Calculated properties

Within HSE06, Li<sub>Cu</sub> (next to 4 Cu, 4 Mg and 4 Pd) in Cu<sub>3</sub>Pd<sub>3</sub>Mg<sub>2</sub> (Pmmm) (substitution level 1/12) is found to have a density of states within about 0.4 eV of the Fermi energy of 0.186 states/eV per atom.

Within PBEsol, NiPdFe (100) (I4mm) (6.5 Å slab) (remark: doubtful: the result may have an error that comes from the set-up or the analysis) is found to have a largest on-site spin moment of 3.034 Bohr magnetons.

A (0001)-oriented slab of Cu<sub>3</sub>Pd<sub>3</sub>Cr (thickness ≈ 11 Å, indices referred to the ordered cell, Ti substituted for the outermost Cr) was studied in PBEsol, where its density of states within about 0.2 eV of the Fermi energy equals 0.671 states/eV per atom, its spin polarization around the Fermi energy equals 14.57 % and its largest on-site spin moment equals 2.988 Bohr magnetons.

Within r²SCAN+rVV10, Zr<sub>Ta</sub> in 2H-tantalum diselenide (P6<sub>3</sub>/mmc) (substitution level 1/8) is found to have a density of states within about 0.4 eV of the Fermi energy of 0.515 states/eV per atom.